Within DFT-r2SCAN, Mn substituting for Cu in MgCu2SiSe4 [Pmn21] (1 in 8) is found to have a calculated widest gap near the Fermi level of 1.120 eV and a calculated gap between filled and empty levels of 0.000 eV.

InGa3Se4 [Pmm2] was studied in HSE06+D3(BJ), where its calculated widest gap near the Fermi level equals 1.177 eV and its calculated gap between filled and empty levels equals 1.177 eV.

Within DFT-HSE06, BaIn$_{2}$Te$_{4}$ [#125] is found to have a calculated widest gap near the Fermi level of 1.640 eV and a calculated gap between filled and empty levels of 1.640 eV.

Within DFT-HSE06, Si substituting for Ga (site 2 of 2) in Ga2Al3BAs6 [Pm] (1 in 4) is found to have a calculated widest gap near the Fermi level of 1.151 eV and a calculated gap between filled and empty levels of 0.000 eV.

Within DFT-PBEsol, V$_{Ge}$[0] (site 4 of 6) in Ge$_{6}$SSe$_{4}$Te [#1] (simulation box of 24 atoms) is found to have a calculated widest gap near the Fermi level of 0.229 eV and a calculated gap between filled and empty levels of 0.000 eV.

Sn$_{4}$PtS$_{10}$ [#164] was studied in HSE06+D3(BJ), where its calculated widest gap near the Fermi level equals 1.598 eV and its calculated gap between filled and empty levels equals 1.598 eV.

Zn$_{Zr}$ in scheelite-type ZrGeO$_{4}$ (1-in-8 replacement) was studied in DFT-HSE06, where its calculated widest gap near the Fermi level equals 4.931 eV, its calculated gap between filled and empty levels equals 0.110 eV, its net spin moment of the cell equals 2 μB and its largest spin moment on one atom equals 0.250 μB.

Au$_{Ag}$ (site 1 of 2) in Ag$_{3}$PSe$_{4}$ [#31] (x_Au = 8.33%) was studied in DFT-HSE06 (remark: doubtful: this method may have relaxed the cell to another structure than the given one), where its calculated widest gap near the Fermi level equals 1.318 eV and its calculated gap between filled and empty levels equals 1.318 eV.

MgZn$_{5}$S$_{5}$Se [#160] was studied in DFT-HSE06, where its calculated widest gap near the Fermi level equals 2.704 eV and its calculated gap between filled and empty levels equals 2.704 eV.

Within DFT-HSE06, Zn$_{Cd}$ (site 2 of 2) in BeCd$_{3}$S$_{4}$ [#121] (1-in-12 replacement) is found to have a calculated widest gap near the Fermi level of 2.783 eV and a calculated gap between filled and empty levels of 2.783 eV.

orthorhombic BaSi2 [Pnma] was studied in DFT-HSE06, where its calculated widest gap near the Fermi level equals 1.261 eV and its calculated gap between filled and empty levels equals 1.261 eV. Measurements on BaSi2 (Pnma) find a band gap of 1.3 eV (orthorhombic, BaSi2 type, 300 K, indirect; one of two listed values).

Within DFT-r2SCAN, Rh$_{Ag}$ in chalcopyrite AgInS$_{2}$ [#122] (x_Rh = 12.5%) (remark: doubtful: the run may have ended in a false, metastable or unconverged electronic or spin state) is found to have a calculated widest gap near the Fermi level of 0.397 eV and a calculated gap between filled and empty levels of 0.000 eV. In experiments on undoped AgInS2 (tetragonal chalcopyrite, I-42d), the band gap is 1.87 eV.

A neutral Mg vacancy (next to 3 S and 1 Se) in Mg2Cd2S3Se [R3m] (32-atom cell) was studied in DD-RSH-CAM (remark: doubtful: the k-mesh, or the interpolation on it, may be too coarse), where its calculated widest gap near the Fermi level equals 2.013 eV, its calculated gap between filled and empty levels equals 0.407 eV and its net spin moment of the cell equals 2 μB.

Within MS0, P$_{As}$[0] (site 2 of 5) in In$_{4}$Al$_{4}$P$_{3}$As$_{5}$ [#8] (simulation box of 32 atoms) is found to have a calculated widest gap near the Fermi level of 1.373 eV and a calculated gap between filled and empty levels of 1.373 eV.

Within DFT-HSE06, In$_{Al}$ (site 1 of 2) in ordered Ga$_{0.75}$Al$_{0.25}$P [#156] (1-in-6 replacement) is found to have a calculated widest gap near the Fermi level of 2.156 eV and a calculated gap between filled and empty levels of 2.156 eV.

Within rVV10, Sn substituting for Se (site 1 of 2) in β-SeO2 [Pmc21] (1 in 16) is found to have a calculated widest gap near the Fermi level of 2.368 eV and a calculated gap between filled and empty levels of 2.368 eV.

Within DFT-PBEsol, Gd$_{Th}$ in Rb$_{2}$CaThSe$_{4}$ [#10] (1-in-4 replacement) is found to have a calculated widest gap near the Fermi level of 1.701 eV and a calculated gap between filled and empty levels of 0.000 eV.

Within DFT-HSE06, MgCd$_{2}$ZnO$_{4}$ [#10] is found to have a calculated widest gap near the Fermi level of 1.932 eV and a calculated gap between filled and empty levels of 1.932 eV.

Within M08-SO, Be$_{Si}$ in Mg$_{2}$SiO$_{4}$ [#164] (1-in-6 replacement) (remark: doubtful) is found to have a calculated widest gap near the Fermi level of 4.444 eV. Experimentally, undoped Mg2SiO4 (forsterite, Pnma) has an optical gap of 7.5 eV (single crystal, onset of absorption, possibly excitonic, band gap may be higher, optical transmission).

Within DFT-PBEsol, Mg$_{3}$Cd$_{2}$ZnTe$_{6}$ [#115] is found to have a calculated widest gap near the Fermi level of 1.434 eV and a calculated gap between filled and empty levels of 1.434 eV.

Within mBEEF, V$_{Te}$[0] in SbTeBr [#12] (simulation box of 36 atoms) is found to have a calculated widest gap near the Fermi level of 1.060 eV and a calculated gap between filled and empty levels of 1.060 eV.

Li5PS [P4/mmm] was studied in DFT-HSE06, where its calculated widest gap near the Fermi level equals 2.113 eV and its calculated gap between filled and empty levels equals 2.113 eV.

Within r2SCAN+rVV10, Se substituting for P (next to 1 Al and 3 Ga) in Ga6AlP2As5 [Cm] (1 in 6) is found to have a calculated widest gap near the Fermi level of 1.405 eV and a calculated gap between filled and empty levels of 0.000 eV.

I$_{S}$ (5-fold site) in Y$_{2}$OS$_{2}$ [#14] (1-in-16 replacement) was studied in r2SCAN+rVV10, where its calculated widest gap near the Fermi level equals 2.710 eV and its calculated gap between filled and empty levels equals 0.000 eV.